Simulation summary

## substrate-free ultrathin film of anatase-type TiO2 (parent space group I41/amd, (101) orientation, 6 cation layers), 2×1 cell, bare, doped with 1 N for O and 1 F for O per 39 Å² cell, dopants in the outermost cation layer
r2SCAN+rVV10 results
remark: not checked against measurements
mean cation coordination number of N: 3
average N–ligand distance in the first coordination shell: 1.900 angstrom
average net Bader charge per N atom: -1.33 e
mean cation coordination number of F: 2
average F–ligand distance in the first coordination shell: 2.030 angstrom
average net Bader charge per F atom: -0.72 e

## free-standing (111) slab of monoclinic (P21/c) ZrO2 with 6 cation layers, bare, doped with 2 N for O and 1 O vacancy per 49 Å² cell, dopants in the second cation layer
r2SCAN+rVV10 results
remark: not checked against measurements; includes a lasting rearrangement of the host; includes a move of the O vacancy to the surface
mean cation coordination number of N: 4
average N–ligand distance in the first coordination shell: 2.160 angstrom
average net Bader charge per N atom: -1.69 e
minimum N–N separation: 2.76 angstrom
minimum N–oxygen vacancy separation: 3.72 angstrom
mean Δ(bond vector) far from dopants: 0.01 angstrom